First-principles data

| crystal | system | theory | remark | log10 surface reaction rate constant (s⁻¹, from the adsorbed state, 300 °C) | log10 surface reaction rate constant (s⁻¹, from the adsorbed state, 400 °C) |
|---|---|---|---|---|---|
| α-cristobalite SiO2(101) surface with 4.9 single silanol groups/nm² | reaction O-H* + BF3 → O-BF2* + HF (first ligand exchange), 1.63 nm² cell | transition-state theory on HSE06-D3(BJ)//r2SCAN+rVV10 | r2SCAN+rVV10 missed its lab check on barriers | 6.2 | 7.1 |